According to HSE06 ΔSCF on r2SCAN+rVV10 geometries, an N atom (bonded to 2 C and Zr, and to Ga of the surface; N-C 1.47 to 1.48 Å, N-Zr 2.26 Å, N-surface Ga 2.07 Å) of intact adsorbed ZrCp(NMe2)3 on a-InGaZnO4 with OH coverage of 6.9 nm⁻² (θ = 0.86 nm⁻²) (remark: not checked against measurements; one small patch, and a learned potential made the glass; the surface is metastable, as it has a lower form; at best metastable, as a reacted form is lower) has a nitrogen 1s core-level binding-energy shift relative to gas-phase CpZr(NMe2)3 N bonded to 2 C and Zr, averaged over 3 atoms of 1.11 eV.
At the r2SCAN ΔSCF level, an N atom (bonded to 4 Ti at 1.94 to 2.29 Å and 1 La at 2.40 Å; bonded to the added La; 0.3 Å into the electrode from the electrode's outer plane) at La on Ti's site (0.6 Å outside the electrode's outer plane) in a stack of TiN(001)/m-ZrO2(010)/TiN(001) stack with 5.5 extra O atoms per nm² (remark: atoms' shifts narrowly missed their lab check; one small model of the interface) shows a N 1s core-level shift relative to the same atom in the defect-free structure of -0.44 eV.
At the PBEsol ΔSCF on r2SCAN geometries level, a Re_Ga center in GaN (charge 0, atom: N with 3 Ga at 1.94 to 1.95 Å and 1 Re at 2.00 Å, 2.0 Å from the defect) (remark: such values missed their lab check) shows a N 1s XPS chemical shift relative to the defect-free host of 0.10 eV.
At the HSE06 ΔSCF on r2SCAN+rVV10 geometries level, an N atom (in C6H20N4Ta; bonded to 2 H and Ta; accepting an H bond from O) of the adsorbed product of the step O-Ta(NMe2)4* + NH3 → O-Ta(NH2)(NMe2)3* + HNMe2 (earlier: Ta(NMe2)5 binds at O-H and loses NMe2 as HNMe2) on α-cristobalite SiO2(101) with 4.9 single silanols per nm² (coverage 0.61 per nm²) (remark: not checked against measurements; the product may have lower forms) shows a N 1s core-level shift with respect to N bound to 3 H atoms in gaseous NH3 of -1.99 eV.
According to r2SCAN ΔSCF on r2SCAN+rVV10 geometries, an N atom (bonded to 2 C and Mo, and to Hf of the surface; one of 2 alike) of intact adsorbed Mo(NtBu)2(NMe2)2 on hydroxylated m-HfO2(-111) slab with 2.3 singly coordinated and 2.3 bridge-bonded OH groups per nm² of surface (θ = 0.57 nm⁻²) (remark: not checked against measurements) has a N 1s core-level BE shift referenced to N bonded to 2 C and Mo in the isolated Mo(NtBu)2(NMe2)2 precursor of -0.27 eV, an initial-state part of the N 1s shift (relative to N bonded to 2 C and Mo in gaseous Mo(NtBu)2(NMe2)2) of 0.64 eV and a final-state (screening) part of the N 1s shift (relative to N bonded to 2 C and Mo in gaseous Mo(NtBu)2(NMe2)2) of -0.91 eV.
According to RPBE ΔSCF on r2SCAN+rVV10 geometries, an N atom (in C8H24N4Ta; bonded to 2 C and Ta; N-C 1.44 to 1.46 Å, N-Ta 2.04 Å) of reacted Ta(NMe2)5 (split into C8H24N4Ta (on Rh) and C2H6N (on Rh)) on adsorbate-free Rh (111) facet (θ = 1.01 nm⁻²) (remark: not checked against measurements; other products may be lower) has a core-level N 1s binding-energy shift (relative to N bonded to 2 C and Ta in gaseous Ta(NMe2)5, a mean over 5 such atoms, after adding the adsorbate-free surface's work function) of 0.07 eV.
According to r2SCAN ΔSCF on r2SCAN+rVV10 geometries, an N atom (in C10H31N5Ta, which has no bond to the surface; bonded to 2 C and Ta; one of 4 alike) of reacted Ta(NMe2)5 (turned into C10H31N5Ta (with H from the slab, with no bond to the surface)) on β-Si3N4 (0001) with surface densities of 6.0 nm⁻² for OH and 6.0 nm⁻² for NH (θ = 0.67 nm⁻²) (remark: not checked against measurements; the surface is metastable, as it has a lower form; other products may be lower) has a core-level N 1s binding-energy shift relative to N bonded to 2 C and Ta in gaseous Ta(NMe2)5, a mean over 5 such atoms of 1.61 eV, an initial-state N 1s binding energy shift vs. N bonded to 2 C and Ta in gas-phase Ta(NMe2)5, mean of 5 such atoms of 2.31 eV and a core-hole screening contribution to the nitrogen 1s shift relative to N bonded to 2 C and Ta in gaseous Ta(NMe2)5, mean of 5 such atoms of -0.70 eV.
According to r2SCAN ΔSCF on r2SCAN+rVV10 geometries, an N atom (bonded to O and Co) of intact adsorbed Co(CO)3(NO) on adsorbate-free Ir (111) facet (θ = 0.98 nm⁻²) (remark: not checked against measurements; at best metastable, as a reacted form is lower) has a N 1s CLS with the bare substrate's work function added, vs. gaseous Co(CO)3(NO) (N site bonded to O and Co) of -2.53 eV, an initial-state part of the N 1s shift (relative to N bonded to O and Co in gaseous Co(CO)3(NO), after adding the adsorbate-free surface's work function) of 0.58 eV and a final-state (screening) part of the N 1s shift (relative to N bonded to O and Co in gaseous Co(CO)3(NO), after adding the adsorbate-free surface's work function) of -3.11 eV.
At the r2SCAN ΔSCF on r2SCAN+rVV10 geometries level, an N atom (bonded to H, C and Si) of intact adsorbed SiH2(NHtBu)2 on pristine (001) facet of C54-type TiSi2 (θ = 0.64 nm⁻²) (remark: not checked against measurements; the thin slab distorts; the surface is metastable, as it has a lower form; at best metastable, as a reacted form is lower) shows a core-level N 1s binding-energy shift (relative to N bonded to H, C and Si in gaseous SiH2(NHtBu)2, after adding the adsorbate-free surface's work function) of -1.18 eV, an initial-state part of the N 1s shift (relative to N bonded to H, C and Si in gaseous SiH2(NHtBu)2, after adding the adsorbate-free surface's work function) of 0.88 eV and a final-state (screening) part of the N 1s shift (relative to N bonded to H, C and Si in gaseous SiH2(NHtBu)2, after adding the adsorbate-free surface's work function) of -2.06 eV.
At the PBEsol ΔSCF on HSE06 geometries level, an N atom (bonded to 3 Si at 1.76 to 1.78 Å; 2.4 Å from the defect's centre; 0.2 Å into the Si from the interface) at an O vacancy (charge 0; 0.5 Å into the amorphous Si2N2O from the interface) in a stack of (001)Si/Si2N2O structure (remark: atoms' shifts narrowly missed their lab check; one small model of the interface) shows a N 1s core-level shift relative to the same atom in the defect-free structure of 0.16 eV, a N 1s chemical shift due to initial-state effects, relative to the same atom in the defect-free system of 0.24 eV and a final-state (screening) contribution to the N 1s binding energy shift relative to the same atom in the defect-free structure of -0.08 eV.
At the r2SCAN ΔSCF level, an N atom (bonded to 5 Ta at 2.08 to 2.22 Å; 2.1 Å from the defect's centre; 1.5 Å into the electrode from the electrode's outer plane) at interstitial H (3.2 Å into the electrode from the electrode's outer plane) in a stack of TaN(001)/a-HfO2/TaN(001) MIM structure with 4.8 added oxygen atoms per nm² (remark: atoms' shifts narrowly missed their lab check; one small model of the interface; the stack has a lower, rebuilt form) shows a N 1s core-level shift relative to the same atom in the defect-free structure of -0.86 eV.
At the r2SCAN ΔSCF on HSE06 geometries level, an N atom (bonded to 2 Si at 1.74 to 1.75 Å and 1 Ga at 1.96 Å; 0.0 Å from the defect's centre; 1.3 Å into the amorphous Si3N4 from the interface at the metal face (0001) of Al0.25Ga0.75N) at an N dangling bond (backed by two Si and one Ga) (charge 0; spin moment 1 μB; 1.3 Å into the amorphous Si3N4 from the interface at the metal face (0001) of Al0.25Ga0.75N) in a stack of slab of Al0.25Ga0.75N with Si3N4-covered polar faces (remark: atoms' shifts narrowly missed their lab check; one small model of the interface; the mean of any spin-split line; the carrier is trapped on other atoms nearby) shows a N 1s core-level shift relative to the same atom in the defect-free structure of -1.80 eV.
At the LAK ΔSCF on r2SCAN geometries level, an N atom (bonded to 6 Ti at 2.11 to 2.27 Å; bonded to the added Ti; in the electrode's outer plane) at Ti on Al's site (2.2 Å into the amorphous Al2O3 from the electrode's outer plane) in a stack of TiN(001)/a-Al2O3/TiN(001) MIM structure with 5.2 added oxygen atoms per nm² (remark: atoms' shifts narrowly missed their lab check; one small model of the interface; the stack has a lower, rebuilt form) shows a N 1s core-level shift relative to the same atom in the defect-free structure of 0.27 eV.
According to r2SCAN ΔSCF on HSE06 geometries, an N atom (bonded to 1 H at 1.03 Å and 3 Si at 1.79 to 2.00 Å; bonded to the added H; 0.2 Å into the amorphous Si3N4 from the interface) at interstitial H (charge +1; 0.4 Å into the Si from the interface) in a stack of Si3N4 on Si(001) (remark: atoms' shifts narrowly missed their lab check; one small model of the interface) has a N 1s core-level shift relative to the same atom in the defect-free structure of 2.28 eV.
At the r2SCAN ΔSCF on HSE06 geometries level, an N atom (bonded to 4 Ga at 1.93 to 1.97 Å; 3.2 Å from the defect's centre; 6.2 Å into the GaN from the interface at the N face (000-1) of GaN) at an N vacancy (charge +1; 6.2 Å into the GaN from the interface at the N face (000-1) of GaN) in a stack of pseudomorphic Al0.25Ga0.75N on GaN(0001) (remark: atoms' shifts narrowly missed their lab check; one small model of the interface; the alloy is an ordered stand-in) shows a shift in the nitrogen 1s core-electron binding energy from its mean inside the pristine GaN of 0.38 eV.
At the PBEsol ΔSCF on r2SCAN+rVV10 geometries level, an N atom (in C2H6N; bonded to 2 C, and to 2 Mo of the surface) of reacted HfCp(NMe2)3 (split into C9H17HfN2 (on Mo and O) and C2H6N (on Mo)) on Mo(110)-(2×1) with 0.5 ML of O in threefold hollow sites (θ = 0.89 nm⁻²) (remark: not checked against measurements; other products may be lower) shows a core-level N 1s binding-energy shift (relative to N bonded to 2 C and Hf in gaseous HfCp(NMe2)3, a mean over 3 such atoms, after adding the adsorbate-free surface's work function) of 0.65 eV.
According to PBEsol ΔSCF on r2SCAN geometries, Mg_B-N_B in h-BN (at the measured lattice, charge -1, atom: N with 3 N at 1.39 to 1.52 Å, part of the defect) (remark: such values missed their lab check) has a N 1s XPS chemical shift relative to the defect-free host of 2.07 eV.
According to r2SCAN ΔSCF on r2SCAN+rVV10 geometries, an N atom (in C4H13N2Si; bonded to 2 C and Si; accepting an H bond from O) of the adsorbed product of the step O-H* + SiH(NMe2)3 → O-SiH(NMe2)2* + HNMe2 on Ge(100)-(2×1), with one OH and one H on each dimer, and every OH on the same side of the row (coverage 0.78 per nm²) (remark: not checked against measurements; the product may have lower forms) has a N 1s core-electron binding energy shift (ΔCEBE) from N attached to 2 C and one Si in gaseous (Me2N)3SiH of -0.26 eV, an initial-state N 1s binding-energy shift vs. N bound to 2 C and Si in gas-phase tris(dimethylamino)silane (TDMAS) of 1.01 eV and a final-state effect in the N 1s core-level binding energy shift with respect to N coordinated to 2 C and Si in gas-phase 3DMAS of -1.27 eV.
At the r2SCAN ΔSCF on r2SCAN+rVV10 geometries level, an N atom (in C12H30N4W; bonded to 2 C and W) of reacted W(NtBu)2(NMe2)2 (split into C10H24N3W (on N and Ta) and C2H6N (on Ta)) on bare cubic TaN(100), distorted (coverage 0.65 per nm²) (remark: not checked against measurements; the thin slab distorts; the surface is metastable, as it has a lower form; the slab is probably too thin, so it may be 0.4 eV off; other products may be lower; the hole is probably overscreened in this small cell) shows a core-level N 1s binding-energy shift (relative to N bonded to 2 C and W in gaseous W(NtBu)2(NMe2)2, after adding the adsorbate-free surface's work function) of -1.23 eV and a final-state (screening) part of the N 1s shift (relative to N bonded to 2 C and W in gaseous W(NtBu)2(NMe2)2, after adding the adsorbate-free surface's work function) of -1.79 eV.
According to HSE06 ΔSCF, an N atom (bonded to 1 H at 1.02 Å and 3 Ga at 1.92 to 1.95 Å; 3.2 Å from the defect's centre; 1.0 Å into the GaN from the interface at the N face (000-1) of GaN) at a Si dangling bond (backed by three N) with added OH (charge 0; 1.4 Å into the amorphous Si3N4 from the interface at the N face (000-1) of GaN) in a stack of slab of GaN with Si3N4-covered polar faces (remark: atoms' shifts narrowly missed their lab check; one small model of the interface) has a N 1s core-level shift relative to the same atom in the defect-free structure of -0.27 eV.
At the r2SCAN ΔSCF on r2SCAN+rVV10 geometries level, an N atom (in C12H29N3Ta; bonded to C and Ta, and to Zr of the surface) of the adsorbed product of the step O-H* + Ta(NtBu)(NEt2)3 → O-Ta(NtBu)(NEt2)2* + HNEt2 on hydroxylated m-ZrO2(-111) at a bridging OH coverage of 4.5 nm⁻² (θ = 0.75 nm⁻²) (remark: not checked against measurements; the product may have lower forms) shows a core-level N 1s binding-energy shift (relative to N bonded to C and Ta in gaseous Ta(NtBu)(NEt2)3) of -0.63 eV, an initial-state part of the N 1s shift (relative to N bonded to C and Ta in gaseous Ta(NtBu)(NEt2)3) of 0.48 eV and a final-state (screening) part of the N 1s shift (relative to N bonded to C and Ta in gaseous Ta(NtBu)(NEt2)3) of -1.11 eV.
At the HSE06 ΔSCF level, an N atom (bonded to 1 Al at 1.79 Å and 3 Ga at 1.88 to 2.24 Å; 2.2 Å from the defect's centre; 1.5 Å into the Al0.25Ga0.75N from the interface at the metal face (0001) of Al0.25Ga0.75N) at a Ga dangling bond (backed by three N) (charge -1; 0.2 Å into the Al0.25Ga0.75N from the interface at the metal face (0001) of Al0.25Ga0.75N) in a stack of slab of Al0.25Ga0.75N with SiO2-covered polar faces (remark: atoms' shifts narrowly missed their lab check; one small model of the interface) shows a shift in the nitrogen 1s core-electron binding energy from its mean inside the pristine Al0.25Ga0.75N of -1.48 eV.
At the HSE06 ΔSCF on r2SCAN geometries level, N_O-Cu_i in sapphire (Al2O3) (charge 0, atom: N with 4 Al at 1.85 to 1.97 Å and 1 Cu at 1.92 Å, part of the defect) (remark: such values missed their lab check) shows a N 1s binding energy minus that of nitrogen substituting for oxygen in charge state -1 of 1.16 eV.
According to HSE06 ΔSCF on r2SCAN geometries, Hf_Al-Zn_Al in AlN (charge 0, atom: N with 2 Al at 1.86 Å, 1 Hf at 2.00 Å and 1 Zn at 2.06 Å, 2.0 Å from the defect) (remark: such values missed their lab check) has a N 1s XPS chemical shift relative to the defect-free host of -0.20 eV.